Simulation summary

When GeSi5 (space group P3m1) (-1.5% biaxial strain in the (0001) plane) is calculated with DFT-r2SCAN, the calculated minimum vertical band gap is 1.940 eV.
We ran DFT-PBEsol on LiCdPS4 (space group I-4) (on the lattice of LiCdPSe4) (remark: without LO-TO splitting) and found that its highest phonon wavenumber at q = 0 (without LO–TO splitting) is 516 cm^-1.
We ran HISS on LaH2I (space group R-3m) (+3% shear deformation between [11-20] and [1-100]) and found that its calculated VBM–CBM gap is 3.43 eV.
We ran DFT-r2SCAN on Be4S3O (space group P-43m) (remark: without LO-TO splitting) and found that its highest phonon wavenumber at q = 0 (without LO–TO splitting) is 713 cm^-1.
When Pb3SnSTe3 (space group R3m) (+1% strain applied along the [0001] axis) is calculated with HLE17, the calculated minimum vertical band gap is 1.227 eV.
We ran HLE16 on CdAl2Te4 (space group P-42m) and found that its electron band mass is 0.24 m_0.
We ran Stillinger-Weber (force field) on ordered Hg0.375Zn0.625S0.625Se0.375 (space group P3m1) (+1.2% equibiaxial strain in (0001)) (remark: without LO-TO splitting) and found that its highest phonon wavenumber at q = 0 (without LO–TO splitting) is 445 cm^-1.
When Ti6SiAs (space group Pm-3) is calculated with r2SCAN-L, the formation energy is -0.45 eV atom⁻¹.
We ran SCAN+rVV10 on BaPd2Sn (space group R-3m) and found that its formation energy is -0.76 eV atom⁻¹.
We ran DFT-PBEsol on Mg2ZnS3 (space group P-3m1) (lattice fixed to that of Mg2ZnSe3) and found that its calculated VBM–CBM gap is 1.33 eV.
We ran SevenNet-l3i5 (machine-learned potential) on LaGaIn2O6 (space group R-3) and found that its formation energy is -2.04 eV atom⁻¹.
We ran DFT-PBEsol on Ca2SeS2 (space group C2/m) and found that its formation energy is -1.59 eV atom⁻¹.
We ran DFT-r2SCAN on Ga2AlB2P5 (space group R3m) (remark: without LO-TO splitting) and found that its highest phonon wavenumber at q = 0 (without LO–TO splitting) is 759 cm^-1.
We ran MACE-MPA-0 (machine-learned potential) on Ta2Ti3Ir (space group R-3m) and found that its volume is 16.7 Å³/atom.
When WS3 (space group P21/c) is calculated with DFT-HSE06, the calculated minimum vertical band gap is 1.457 eV.
We ran DFT-HSE06 on Ba2Sb2Se5 (space group P21/c) and found that its calculated minimum vertical band gap is 1.906 eV.